Calculated properties

Calculations on neutral interstitial Au (Au$_\text{i}$) in AlZn$_{4}$Au$_{3}$Sr$_{2}$ (P-4m2, #115) (30 atoms per supercell, pure elements as reference) with r²SCAN+SOC (remark: doubtful: it includes the strain energy of another functional's geometry) yield a formation energy of 0.5 eV.
With GGA-PBEsol, we obtain for a neutral Te vacancy (V$_\text{Te}$) in AlIn$_{2}$Te$_{4}$ (I-42m, #121) (28 atoms per supercell, pure elements as reference) (remark: doubtful: it relaxed to a cell whose proportions differ from the given one's by over 8%) a formation energy of 1.0 eV.
Calculations on a neutral Sc vacancy (V$_\text{Sc}$) in Cu$_{9}$Sc$_{2}$Ca (C2/m, #12) (36 atoms per supercell, pure elements as reference) with LDA (remark: doubtful: it includes the strain energy of another functional's geometry) yield a formation energy of 2.5 eV.
Calculations on neutral interstitial Rb (Rb$_\text{i}$) in SnRbCl$_{2}$I (P-1, #2) (30 atoms per supercell, pure elements as reference) with GGA-PBEsol yield a formation energy of -0.5 eV.
Calculations on a neutral vanadium-on-Ti antisite defect in V$_{2}$TaTiO$_{6}$ (R3, #146) (40 atoms per supercell, pure elements as reference) with r²SCAN yield a formation energy of 1.2 eV.
Calculations on a neutral C vacancy (V$_\text{C}$) in Ti$_{3}$SiCN (P-3m1, #164) (48 atoms per supercell, pure elements as reference) with GGA-PBEsol yield a formation energy of 2.3 eV.
With r²SCAN, we obtain for neutral interstitial Br (Br$_\text{i}$) in Bi$_{2}$YbO$_{4}$Br (P4/mmm, #123) (32 atoms per supercell, pure elements as reference) (remark: doubtful: the result may have an error that comes from the set-up or the analysis) a formation energy of 2.7 eV.
With GGA-PBEsol, we obtain for a neutral Sr vacancy (V$_\text{Sr}$) in OsTiSr$_{2}$O$_{6}$ (Fm-3m, #225) (40 atoms per supercell, pure elements as reference) (remark: doubtful) a formation energy of 4.9 eV.
With HSE06+D3(BJ), we obtain for a neutral H interstitial defect (H$_\text{i}$) in InYSe$_{3}$ (P3m1, #156) (35 atoms per supercell, pure elements as reference) (remark: doubtful: it includes the strain energy of another functional's geometry) a formation energy of 1.1 eV.
With GGA-PBEsol, we obtain for a neutral Ge vacancy (next to 6 Zr) in HfZrCGe (P-6m2) (32-atom cell, from the pure elements) (remark: doubtful) a formation energy of 2.5 eV.
With BLYP, we obtain for a neutral Zn vacancy (V$_\text{Zn}$) (site 1 of 2) in ZnHgCdSe$_{3}$ (P1, #1) (24 atoms per supercell, pure elements as reference) (remark: doubtful: it includes the strain energy of another functional's geometry) a formation energy of 2.4 eV.
With PET-MAD-S 1.6 (machine-learned potential), we obtain for a neutral Ti-on-Sb antisite defect (Ti$_\text{Sb}$) (next to 10 Ti) in PdTi$_{10}$Sb$_{5}$ (C2, #5) (32 atoms per supercell, pure elements as reference) a formation energy of 2.3 eV.